First-principles data

| Compound | Space group | Case | Theory | Remark | Result |
|---|---|---|---|---|---|
| InB3As4 | Cm | - | DFT-PBEsol | - | volume 16.6 Å³/atom |
| Tl2ICl | Amm2 | +1% biaxial strain in the (001) plane | rVV10 | without LO-TO splitting | highest zone-center phonon frequency 113 cm-1 |
| MgAgPtZn | F-43m, no. 216 | - | DFT-PBEsol | - | lowest optical phonon at the zone centre (negative if imaginary) 98.04 cm⁻¹; electron-phonon coupling constant λ 0.361; electrons' mean free path at 300 K 14.90 nm |
| HfIrAs | F-43m, no. 216 | in the unit cell of TiIrAs | PBE0 | - | calculated smallest direct gap 1.667 eV |
| Zr2N2Se | P63/mmc, no. 194 | -0.5% (0001) biaxial strain | hybrid DFT (HSE06) | - | calculated band gap 1.14 eV |
| YNi4Ga | Cmmm, no. 65 | - | LDA (VWN) | - | density of states within about 0.2 eV of the Fermi level 0.563 states/eV per atom |
| Ga4Te3Se3 | P1, no. 1 | - | HISS | - | calculated band gap 2.41 eV |
| Ta2WNb | F-43m, no. 216 | - | HSEsol | - | calculated band gap 0.00 eV |
| Au2Ag3 | R-3m, no. 166 | in the unit cell of Ni2Ag3 | SevenNet-l3i5 (machine-learned potential) | - | lowest optical phonon at the zone centre (negative if imaginary) 40.68 cm⁻¹ |
| Ti4SnGeAs2Te4 | I-42m, no. 121 | under 6 GPa | rVV10 | without LO-TO splitting | highest zone-center phonon frequency 274 cm-1 |
| Zr4Ti4Si3Ge | I4mm, no. 107 | - | vdW-DF-cx | - | density of states within about 0.4 eV of the Fermi level 0.848 states/eV per atom |
| Hf2NbSe2Te4 | P3m1 | - | DFT (LDA) | - | density of states within about 0.2 eV of the Fermi level 0.404 states/eV per atom |